Computed values

formula  space group  functional  volume [Å³/atom]
rhombohedral HfCdN2  No. 166  r2SCAN  12.7